Be transport along the coincidence interface of Rh(111) with α-Al₂O₃(0001), Al-terminated, matched at 3:1 surface cells, rotated by 30°, Al2O3 strained by -2.2% and -2.2% by r²SCAN (remark: this method missed its lab check; an idealized interface; the cell's two interfaces act on each other across the thin layer) → solute segregation energy from the preferred site in bulk rhodium (negative for binding) -1.73 eV
N diffusion along the coincidence interface of Rh(111) with TiN(001), matched at 16:11 surface cells, rotated by 4.3°, TiN strained by 2.4% and -0.8% by RPBE (remark: the same calculation in r2SCAN missed its lab check; an idealized interface) → solute segregation energy from the preferred site in bulk rhodium (negative for binding) -1.16 eV
Si diffusion along the fcc Rh Σ3[11̄0](111) STGB by r²SCAN (remark: this method missed its lab check) → solute segregation energy from the preferred site in bulk rhodium (negative for binding) -0.07 eV
Cl diffusion along the coincidence interface between Rh (111) and the N-terminated (0001) face of WC-type TaN, matched at 16:13 surface cells, rotated by 13.9°, TaN strained by 1.5% and 1.5% by GGA-PBEsol (remark: the same calculation in r2SCAN missed its lab check; an idealized interface) → solute segregation energy from the preferred site in bulk rhodium (negative for binding) -1.56 eV
Ni diffusion along the coincidence interface of Rh(111) with β-Si₃N₄(0001), matched at 25:3 surface cells, rotated by 30°, Si3N4 strained by 2% and 2% by RPBE (remark: the same calculation in r2SCAN missed its lab check; an idealized interface) → solute segregation energy from the preferred site in bulk rhodium (negative for binding) -0.31 eV
N diffusion along the Rh(111)/Si-terminated 3C-SiC(111) coincidence interface, matched at 4:3 surface cells, rotated by 30°, SiC strained by 0.7% and 0.7% by RPBE (remark: the same calculation in r2SCAN missed its lab check; an idealized interface) → solute segregation energy from the preferred site in bulk rhodium (negative for binding) -0.94 eV
S diffusion along the coincidence interface of Rh(111) with N-terminated wurtzite AlN(000-1), matched at 4:3 surface cells, rotated by 30°, AlN strained by -0.1% and -0.1% by RPBE (remark: the same calculation in r2SCAN missed its lab check; an idealized interface; may depend on the cell's width) → solute segregation energy from the preferred site in bulk rhodium (negative for binding) -1.66 eV